First-principles data

Calculations on a neutral Sr vacancy in double perovskite Sr2LuNbO6 (simulation box of 40 atoms) with MS0 yield a total spin magnetic moment of the cell of 2 μB and a maximum local spin moment of 0.250 μB.
With HSE06, we obtain for a P substitutional on N in Fe2CoCuN (No. 123) (1 out of 8) a total spin magnetic moment of the cell of 57.56 μB and a maximum local spin moment of 2.959 μB.
With r2SCAN, we obtain for neutral C on the I site in Ba2CN2I2 (No. 12) (simulation box of 28 atoms) a total spin magnetic moment of the cell of 3 μB.
With LDA+U, we obtain for a neutral S vacancy (3-fold site) in La4MnOS6 (No. 186) (simulation box of 24 atoms) (remark: not the ground state) a total spin magnetic moment of the cell of 9.995 μB and a maximum local spin moment of 4.469 μB.
Calculations on an Au substitutional on Zr in zirconium oxide (No. 137) (1 out of 16) with vdW-DF-cx yield a total spin magnetic moment of the cell of 1 μB and a maximum local spin moment of 0.347 μB.
Calculations on neutral Mn on the Ti site in Ba3Ti2MnO9 (No. 164) (simulation box of 45 atoms) with HSE06 yield a total spin magnetic moment of the cell of 12 μB and a maximum local spin moment of 2.715 μB.
With HISS, we obtain for a Ru substitutional on Ga (site 2 of 3) in In5Ga3P4As4 (No. 8) (1 out of 6) (remark: doubtful) a total spin magnetic moment of the cell of 0.500 μB and a maximum local spin moment of 0.460 μB.
With PBEsol, we obtain for a Re substitutional on Ge in stannite-type CZGSe (1 out of 4) (remark: doubtful) a total spin magnetic moment of the cell of 0.164 μB and a maximum local spin moment of 0.085 μB.
With HSE06, we obtain for a Zr substitutional on Co in L12 CoPt3 (1 out of 8) (remark: doubtful) a total spin magnetic moment of the cell of 24.31 μB.
With r2SCAN+SOC, we obtain for Mn substituting for Pt in PtN2 (Pa-3) (6.25% Mn) a total spin magnetic moment of the cell of 3 μB, a maximum local spin moment of 3.196 μB and a highest atom-resolved orbital moment mL in absolute value of 0.002 μB.
With r2SCAN, we obtain for a neutral Ba interstitial in K2BaThS4 (P2/m) (32-atom cell) (remark: doubtful: the moment doesn't fit the electron count, so bands are partly filled on this k-mesh) a total spin magnetic moment of the cell of 1.445 μB and a maximum local spin moment of 0.212 μB.
With PBEsol+D3, we obtain for a P substitutional on Se (site 4 of 4) in SnSSe (No. 156) (with 8.33% phosphorus) (remark: doubtful: the moment doesn't fit the electron count, so bands are partly filled on this k-mesh) a total spin magnetic moment of the cell of 0.573 μB and a maximum local spin moment of 0.063 μB.
With r2SCAN, we obtain for a Sn substitutional on Al in In7AlAs3Sb5 (No. 156) (1 out of 4) (remark: doubtful: the moment doesn't fit the electron count, so bands are partly filled on this k-mesh) a total spin magnetic moment of the cell of 0.651 μB and a maximum local spin moment of 0.109 μB.
Calculations on a neutral Ag vacancy in AgGaBr2I2 (No. 1) (simulation box of 30 atoms) with LDA (remark: doubtful) yield a total spin magnetic moment of the cell of 0.005 μB and a maximum local spin moment of 0.001 μB.
With HSE06, we obtain for neutral interstitial O in Hf2Fe7 (No. 12) (simulation box of 36 atoms) a total spin magnetic moment of the cell of 67.85 μB and a maximum local spin moment of 3.028 μB.
Calculations on a neutral Sr vacancy (site 1 of 2) in Sr2CaSnTe4 (P2/m) (32-atom cell) with PBEsol (remark: doubtful) yield a total spin magnetic moment of the cell of 0.473 μB and a maximum local spin moment of 0.039 μB.